Compound; Symmetry; Case; Theory; Remark; Result
the gas-phase dissociative ionization e⁻ + W(iPr)Cl5 → WCl5⁺ + iPr + 2 e⁻; -; -; r²SCAN-D4//ωB97X-D3(BJ); not checked against measurements; 0 K thermochemical limit for the reaction 9.10 eV
Br atom loss from gaseous RuBr3 to form RuBr2; -; -; ωB97M-V//ωB97X-D3(BJ); not checked against measurements; ΔE_diss(0 K) 1.77 eV
amorphous In-Ga oxide (In:Ga = 1:1); -; "Ga atom (neighbours O at 1.82, 1.84, 1.86 and 1.89 Å; nearest metal Ga at 2.82 Å; 2.3 Å from the defect) at interstitial H (charge 0; as H on metal; nearest metals In at 1.9 Å, Ga at 2.3 Å, In at 2.5 Å, Ga at 2.9 Å and In at 3.1 Å)"; HSE06 on r²SCAN geometries; "a learned potential made the glass; the structure isn't a minimum in HSE06; this form is never the stable one in HSE06"; "local s spin magnetization inside the PAW sphere -0.003 electrons; α minus β p-electron population in the atom's PAW sphere -0.006 electrons; d contribution to the atomic spin moment inside the PAW sphere 0.000 electrons"
*CH3C(O)CHC(O)CH2O → *CH3C(O)CHC(CH2)O + *O over Cu(111); -; -; harmonic transition-state theory on rev-vdW-DF2; this method missed its lab check on barriers; "log10 of the forward rate constant in s⁻¹ at 200 °C 3.1; log10 of the forward rate constant in s⁻¹ at 300 °C 4.8; log10 of the forward rate constant in s⁻¹ at 400 °C 6.0; log10 kb (s⁻¹ per site, unit coverages) at 300 °C 5.6"
amorphous Si3N4 with 4.3 NH2 and 4.3 NH per nm²; -; "reaction N-H* + HfCp(NMe2)3 → N-Hf(C5H5)(NMe2)2* + HNMe2 (HfCp(NMe2)3 = (cyclopentadienyl)tris(dimethylamido)hafnium) at a full inhibitor layer of acetic acid (bound by AcOH + NH2* → C2H3O2* + NH3; 4.3 per nm²), 1.16 nm² cell, gas at 10 Pa"; transition-state theory on optB88-vdW//r²SCAN+rVV10; "not checked against measurements; from a constrained structure, not a true saddle; its edge-sharing tetrahedra may be unusually reactive; one patch of a glass that a learned potential made; the slab has a lower form; with estimated vibrations"; "activation energy of the reaction from the adsorbed state, from the local Arrhenius slope at 250 °C 2.04 eV; log10 of the forward rate constant from the adsorbed state (s⁻¹) at 250 °C -8.7; log10 of the reactive sticking probability at 250 °C -20.1"
conversion of adsorbed H2O and adsorbed fluorine into adsorbed HF and adsorbed OH on Mo(110); -; -; harmonic transition-state theory on rev-vdW-DF2; this method missed its lab check on barriers; "log10 of the forward reaction rate per site in s⁻¹ at unit coverages and 200 °C 8.1; log10 of the forward reaction rate per site in s⁻¹ at unit coverages and 300 °C 8.9; log10 of the forward reaction rate per site in s⁻¹ at unit coverages and 400 °C 9.5; log10 kb (s⁻¹ per site, unit coverages) at 300 °C 10.5"
the gas-phase reaction YHCl2 → YCl2 + H; -; -; a collision-limit estimate on PBE0-D3(BJ); not checked against measurements; "log10 of the upper-bound first-order rate constant (s⁻¹) in the high-pressure limit at 200 °C -15.1; log10 of the upper-bound first-order rate constant (s⁻¹) in the high-pressure limit at 300 °C -9.6; log10 of the upper-bound first-order rate constant (s⁻¹) in the high-pressure limit at 400 °C -5.8"
HfO2 (amorphous, initially bare) after HBr adsorption to a surface coverage of 7.5 per square nanometer; -; removal of one surface atom as H2O(g), 1.20 nm² cell; HSE06//r²SCAN+rVV10; "not checked against measurements; a rebuilt layer, which a real surface needn't reach; an upper bound; one patch of a glass that a learned potential made"; E_removal (easiest site found, any ligands from the surface) 1.10 eV
2H-tungsten(IV) selenide; P6_3/mmc; substitutional Ce impurity at the W site; r²SCAN+rVV10 with HSE06 band edges; "such peaks were too low in GaN; not checked against measurements"; photoluminescence peak energy for radiative recombination of a valence-band hole with the defect in charge state -2 0.73 eV
the gas-phase reaction Zr(N(CH3)2)4 + cyclo[OSiH2OSiH2] → Zr(OSiH2OSiH2N(CH3)2)(N(CH3)2)3; -; "second reactant: a molecular model of a siloxane ring of two Si; surface modeled: silica"; transition-state theory with Eckart tunneling on ωB97M-V//ωB97X-D3(BJ); "not checked against measurements; in ωB97M-V at 300 °C it's limited by collisions, so only an upper bound; overstated, as the saddle lies below the reactants"; "log10 per-collision reaction probability (HPL, 100 °C) 0.0; log10 per-collision reaction probability (HPL, 200 °C) 0.0; log10 per-collision reaction probability (HPL, 300 °C) 0.0; log10 per-collision reaction probability (HPL, 400 °C) 0.0"
amorphous InGaZnO_x (In/Ga/Zn molar ratio 2/1/3); -; "O atom (bonded to 3 In and 1 Zn; 3.76 Å from the defect) at interstitial H (charge -1; as a hydroxyl; nearest metals Zn at 2.5 Å, Zn at 2.5 Å, Zn at 2.6 Å, In at 2.7 Å and In at 2.7 Å)"; r²SCAN; "not checked against measurements; a learned potential made the glass; metals trap two of the electrons, and in HSE06 such forms are almost never as stable as charge +1; includes a lasting rearrangement of the glass; without the cell's charged background, about 0.2 eV higher per unit of positive charge; with the core hole its sign may differ"; "ΔEB(O 1s, initial state) with respect to the pristine-film O average 0.17 eV; ΔEB(O 1s, initial state) with respect to the same site in the defect-free cell 0.01 eV"
one oxygen atom introduced into the amorphous Ta50N32O18 structure; -; mean over cells, without zero-point energy; PBEsol on rescaled r²SCAN geometries; "not checked against measurements; a learned potential made the glass"; E_sol (most stable site, per atom, vs. triplet O2 gas) -4.15 eV
fluorite-type cobalt disilicide; -; substitutional Cu impurity at the Co site; RPBE; not checked against measurements; isotropic elastic dipole (positive for lattice expansion) 3.9 eV
gaseous WCp(CO)2⁺; -; singlet, cation of: dicarbonyl(cyclopentadienyl)tungsten; ωB97X-D3(BJ); a ground state's spin is unsure; ZPE 2.782 eV
Mo6 cluster on freestanding monolayer MoS2 with one in 16 top S atoms missing; -; lowest form found, unreacted with the surface; GGA-PBEsol; "the same calculation in r2SCAN+rVV10 missed its lab check; each separated part has a vacancy of its own"; "binding energy per atom relative to isolated adatoms (positive = bound) 0.54 eV; energy to remove one atom from the cluster as an isolated adatom 0.61 eV"
dissociative ionization of gas-phase ZrF2Cl2 by electron impact to give ZrFCl2⁺ + F + 2e⁻; -; -; r²SCAN-D4//ωB97X-D3(BJ); not checked against measurements; 0 K thermochemical limit for the reaction 14.40 eV